Q: What does PBEsol give for Na2TaBiSe6 (sodium tantalum bismuth selenide) in R-3, #148 (remark: doubtful)?
A: The electronic density of states near the Fermi level (within about 0.2 eV) is 0.564 states/eV per atom.

Q: What does PBEsol give for MoRu5Si4 (molybdenum ruthenium silicide) in P4/mmm, #123?
A: The electronic density of states near the Fermi level (within about 0.2 eV) is 0.310 states/eV per atom, the VRH shear modulus G is 123.8 GPa, the Young's modulus E in the Hill approximation is 324.2 GPa, the elastic tensor component C11 is 528.1 GPa, the elastic tensor component C12 is 145.4 GPa and the elastic tensor component C13 is 177.5 GPa.